Computed values

compound	case	method	remark	result
HfCp(NMe2)3 adsorbed on bare W(110)	associative (non-dissociative) adsorption at 0.88 nm⁻²	r2SCAN+rVV10	this method missed its lab check	energy of adsorption, negative when adsorption is favorable -3.56 eV
Si_3≡C• defect near the interface of SiO2 on the polar faces of 4H-SiC	0.8 Å into the 4H-SiC from interface 2, the C face, (000-1), of 4H-SiC against SiO2, total charge 0, reaction: among the atoms of C• + HCl, a step that breaks Cl-H and forms Si-Cl and O-H	hybrid DFT (HSE06)	one path at one site in one model; not checked against measurements	reaction energy 1.28 eV
strontium-doped Hf0.5Zr0.5O2, monoclinic P21/c polymorph, 3.12% cation-site substitution, 1.56% of O sites vacant as compensation	film constrained in plane to the (001) net of the polar phase, biaxially strained by +1%, own lowest-energy orientation, alloy modeled by one Zr16Hf15SrO63 SQS	r2SCAN+rVV10	-	unit-cell angle β 98.9 deg; V/N_cation 35.05 Å3; average in-plane stress (positive = tensile, negative = compressive) 3.1 GPa
amorphous oxide of Ga and Zn in the atomic ratio 1:5	O atom (bonded to 4 Zn; 3.08 Å from the defect) at an O vacancy holding one H (charge +1; as H on metal; the missing O was bonded to 4 Zn; nearest metals Zn at 1.7 Å, Zn at 2.1 Å, Zn at 2.8 Å, Zn at 3.2 Å and Zn at 3.6 Å)	LAK on r2SCAN geometries	such values missed their lab check; a learned potential made the glass; includes a lasting rearrangement of the glass	¹⁷O quadrupole coupling C_Q (eQV_zz/h) -1.44 MHz
β-Si3N4(0001) with 6.0 NH2 and 6.0 NH per nm²	C atom (in C4H11NSi; bonded to 3 H and C; one of 2 alike) of the adsorbed product of the step N-SiH2(NEt2)* + H → N-SiH2(NEtCHMe)* + H2 (earlier: SiH2(NEt2)2 binds at N-H and loses NEt2 as HNEt2), coverage 0.67 per nm²	PBEsol ΔSCF on r2SCAN+rVV10 geometries	not checked against measurements; the product may have lower forms	core-level C 1s binding-energy shift (relative to C bonded to 3 H and C in gaseous SiH2(NEt2)2) -0.89 eV
V_O plus 2 N replacing 2 neighboring O, near the a-Al2O3/a-InGa3Zn2O8 heterointerface	0.7 Å from interface 1 on the amorphous Al2O3 side	HISS	one site in one model; the glass itself may hold the carrier; includes a wider rearrangement of the stack; the same calculation in HSE06 missed its lab check	(+2/0) charge transition level above the VBM of amorphous InGa3Zn2O8 2.84 eV
amorphous oxide with a metal composition of In:Ga:Zn = 5:1:6	O atom (bonded to 3 In; to 2 In and 2 Zn without the defect; 3.49 Å from the defect) at interstitial H (charge -1; as a hydroxyl; nearest metals Zn at 2.3 Å, Zn at 2.3 Å, Zn at 2.5 Å, In at 2.6 Å and Ga at 2.7 Å)	HSE06 on r2SCAN geometries	such values missed their lab check; a learned potential made the glass; it may ionize in a larger cell; metals trap two of the electrons, and in HSE06 such forms are almost never as stable as charge +1; includes a lasting rearrangement of the glass	¹⁷O quadrupole coupling C_Q (eQV_zz/h) 4.21 MHz
gaseous Mo(NtBu)(NMe2)2⁻	doublet, anion of: (tert-butylimido)bis(dimethylamido)molybdenum	PBE0-D3(BJ)//ωB97X-D3(BJ)	-	electronic spin-state splitting E_quartet − E_doublet 0.20 eV
Σ43 (335)[1-10] symmetric tilt grain boundary in rock-salt MgO	-	hybrid DFT (HSE06)	from thin grains and few k-points, so it can be tenths of an eV off; the two grains' band edges are offset, which narrows the gap	calculated band gap 5.01 eV; highest filled level measured from the bulk valence band maximum 0.16 eV; lowest unoccupied state relative to the bulk CB minimum -0.99 eV
the aqueous cleavage of the Si-H bond of Si(OH)-H on an edge of a ten-atom cage cut from silicon and capped with H, as on a (100) face (a cluster model of silicon) by F⁻	3 further explicit waters, etchant at 1 mol/L, associative path	PBE0-D3(BJ)/SMD//B3LYP-D4	this method missed its lab check; no saddle was found, so a constrained structure stands in for it	ΔG‡(TS1) vs. separated reactants (Si–F formation, 25 °C) 55.9 kJ/mol
layered hexagonal AlN alloyed with B (16.7% of the cation sublattice), flat layers imposed	in-plane cell vectors of the wurtzite phase's (0001) plane scaled by +1% biaxial strain, one special quasi-random Al40B8N48 cell	r2SCAN+rVV10	-	V/N_cation 18.85 Å3; c/a ratio 1.536; average in-plane stress (positive = tensile, negative = compressive) -10.8 GPa
rupture of the Si–N linkage of Si(NH2)3–NH2 (a molecular model of silicon nitride) on reaction with the F⁻ ion in water	associative pathway, 3 additional explicit waters, etchant concentration 1 mol/L	DLPNO-CCSD(T)/CBS//B3LYP-D4 plus ωB97M-V/SMD solvation	this method missed its lab check	Gibbs free energy of association of the separated reactants into the reactant complex at 25 °C 28.2 kJ/mol; ΔG‡(TS1) vs. separated reactants (Si–F formation, 25 °C) 80.3 kJ/mol; free energy of intermediate 1 (adduct) at 25 °C with respect to the separated reactants 56.0 kJ/mol; G(TS2) − G(separated reactants) for H transfer at 25 °C 60.0 kJ/mol; Gibbs free energy change from the separated reactants to the second intermediate, an adduct, at 25 °C 40.2 kJ/mol; ΔG‡ for Si-N bond cleavage via TS3 measured from the separated reactants at 25 °C 66.1 kJ/mol
Ti diffusing along the (11-21) grain boundary with symmetric tilt about [1-100] in hexagonal close-packed Ti	-	RPBE	the same calculation in r2SCAN missed its lab check	Ea along [1-100], with any defect formation energy included 1.68 eV; Ea along [11-2-6], with any defect formation energy included 1.68 eV
single gas-phase pair of neutral Ru and Te atoms	lowest state found, positive when the dipole vector (− to +) points toward Te	scalar-relativistic r2SCAN	-	μ(R = 0.35 Å) -2.98 D; μ(R = 0.4 Å) -3.10 D; μ(R = 0.45 Å) -3.10 D; μ(R = 0.5 Å) -4.06 D; μ(R = 0.6 Å) -0.03 D; μ(R = 0.7 Å) 1.42 D
baddeleyite-type HfO2	C interstitial defect (C_{i}), charge +4, atom: O with 1 C at 1.39 Å and 3 Hf at 2.22 to 2.81 Å, 1.4 Å from the defect	DFT (r2SCAN)	-	ground-state q_Bader(O) -1.27 e; defect-induced change in the Bader charge on oxygen 0.02 e
Si(001)-(2×1) with all other surface sites capped by H	reaction GeH3* → GeH* + H2(g) (elimination from an adsorbed fragment; the group's H leaves with one of its own H atoms) at the two atoms of one dimer (Ge-GeH3 and Ge-H), surface supercell of 2.36 nm²	transition-state theory on RPBE//r2SCAN+rVV10	not checked against measurements; a lower path may exist	log10 of the rate constant in s⁻¹ at 400 °C 0.4; log10 of the rate constant in s⁻¹ at 600 °C 3.4; log10 of the rate constant in s⁻¹ at 800 °C 5.3; log10 of the rate constant in s⁻¹ at 1000 °C 6.6